Within r2SCAN, an In4GaP3As2(100) slab (#44) (6.2 Å film) is found to have a calculated E_g^dir of 1.027 eV.

Within r2SCAN, a NaLi2LaP2(10-10) slab (#164) (11.1 Å film) is found to have a specific surface energy of 1.24 J/m^2.

A neutral Sb vacancy (9-fold site) in ZrSb (Cmcm) (36-atom cell) was studied in PBEsol, where its density of states N(E) averaged over approximately E_F ± 0.4 eV equals 0.677 states/eV per atom.

NiCo (#10) was studied in r2SCAN, where its average bond length from Co to its 12 closest atoms equals 2.465 Å.

Pb5SnS6 (#12) was studied in HSE06, where its calculated band-gap energy equals 0.61 eV.

Within vdW-DF, Pd5Au2Al (#139) is found to have a density of states N(E) averaged over approximately E_F ± 0.4 eV of 0.660 states/eV per atom.

La3Te2S (#164) was studied in PBEsol, where its atomic volume equals 29.7 A^3/atom.

Within HSE06, Nb substituting for Hf (14-fold site) in Hf5Fe2Au (I4/mcm) (1 in 20) is found to have an energy of substitution of 0.63 eV.

Sc3NO3 (#11) was studied in HSE06, where its calculated max. energy gap near E_F equals 2.450 eV and its calculated HOMO-LUMO gap equals 2.450 eV.

TaMo3C2N2 (#187) was studied in r2SCAN, where its density of states N(E) averaged over approximately E_F ± 0.2 eV equals 0.240 states/eV per atom.

Neutral interstitial Pd in Ba6RhPd2Au (#146) (30-atom cell) was studied in v2-sregTM, where its density of states N(E) averaged over approximately E_F ± 0.4 eV equals 0.581 states/eV per atom.

Cd5HgS5Se (#6) was studied in r2SCAN, where its orientationally averaged effective hole mass (harmonic average) equals 0.356 m₀ and its E_mix (ref. Cd6S5Se and Hg6S5Se, both R3m) equals -0.779 meV per atom.